Computed values

Cs2SrSn2S4 (space group C2/m) by SCAN (remark: doubtful: it includes the strain energy of another functional's geometry) -> ΔEf -1.27 eV per atom
ZrV2Ru3 (space group P4/mmm) by DFT-PBEsol -> ΔEf -0.33 eV per atom
Zn4SSe2Te (space group Amm2) by DFT (LDA) -> ΔEf -0.64 eV per atom
BaMgAl3 (space group I-4m2) by DFT-PBEsol -> ΔEf -0.20 eV per atom
SrBaPCl (space group P3m1) by MS2 -> ΔEf -1.76 eV per atom
Ti2NbGe2Si4 (space group C222) by rVV10 -> ΔEf -0.34 eV per atom
Ca3GeF2 (space group Cmcm) by DFT-HSE06 -> ΔEf -2.29 eV per atom
CsLaTe2 (space group P63/mmc) by DFT-PBEsol -> ΔEf -1.46 eV per atom
SrScAg5 (space group I-4m2) by DFT-PBEsol -> ΔEf -0.18 eV per atom
LaW2Al4 (space group I4/mmm) by OFR2 -> ΔEf -0.24 eV per atom
SrMgPdSi2 (space group I-4m2) by PET-OMat-S (machine-learned potential) -> ΔEf -0.55 eV per atom
Rb2NaTeH (space group P4/mmm) by DFT-PBEsol -> ΔEf -0.60 eV per atom
Ga7P3As2Sb2 (space group R3m) by DFT-r2SCAN -> ΔEf -0.36 eV per atom
Cd7S2Se2Te3 (space group R3m) by SG4 -> ΔEf -0.42 eV per atom
CoPt2Fe2 (space group I4mm) by DFT-PBEsol -> ΔEf -0.11 eV per atom
Al3InSb2Bi2 (space group Fmm2) by DFT-r2SCAN -> ΔEf -0.13 eV per atom
Ti2Zr3WC3 (space group P3m1) by DFT-r2SCAN -> ΔEf -0.57 eV per atom
Sr3BSbO3 (space group P63/mmc) by DFT-r2SCAN -> ΔEf -2.59 eV per atom
CoIn (space group Pm-3m) by DFT-r2SCAN -> ΔEf 0.18 eV per atom
LaPdAuZn (space group R3m) by DFT-r2SCAN -> ΔEf -0.74 eV per atom
BaRh2Si (space group R-3m) by DFT-r2SCAN -> ΔEf -0.64 eV per atom
Sc4RuIr3 (space group I4/mmm) by DFT (LDA) (remark: doubtful: it includes the strain energy of another functional's geometry) -> ΔEf -0.94 eV per atom
Sc4C2SbAs (space group P-6m2) by DFT-r2SCAN -> ΔEf -0.98 eV per atom
CsRbThSnS4 (space group P2/m) by r2SCAN+SOC -> ΔEf -1.58 eV per atom